First-principles data

At the r2SCAN level, wurtzite ZnO (temperature: 300) shows a κL along c at 300 K (r2SCAN-BTE) of 53.16 W/(m·K). Experiment gives it a thermal conductivity of 54 W/(m K) (single crystal, along c, 300 K).
According to Boltzmann equation in r2SCAN, 2H-SiC (temperature: 300, grain: 20) has a lattice thermal conductivity (κxx + κyy + κzz)/3 at 300 K (r2SCAN, BTE) of 477.53 W/(m·K), a lowest principal lattice thermal conductivity at 300 K from the phonon Boltzmann equation with r2SCAN force constants of 428.95 W/(m·K), a κL,max/κL,min at 300 K (r2SCAN, BTE) of 1.17, a r2SCAN Boltzmann-equation mean phonon linewidth relative to frequency at 300 K of 0.13 %, a fractional contribution of intermode tunnelling to κph at T = 300 K from the phonon Boltzmann equation in r2SCAN of 0.01 % and an average lattice thermal conductivity at 300 K for a grain size of 20 nm (r2SCAN) of 34.4 W/(m·K). As measured, SiC (6H, P63mc) has a thermal conductivity of 4.9 W/(cm K) (298 K).
According to HSE06, Pb3SbF9 in P4/nmm has a calculated Eg^dir of 5.58 eV and a bandgap calculated with spin–orbit coupling (SOC) of 5.08 eV.
According to r2SCAN+rVV10, (CO2)(BF3)2 in P-1 has a net magnetization of 0.0 Bohr magnetons per atom.